{"compound": "Al₆S₂OSe₆", "space_group": "#44", "method": "HSE06 hybrid DFT", "ΔE_mix vs. Imm2 Al₂SSe₂ and Imm2 Al₂OSe₂ [meV per atom]": 0.765}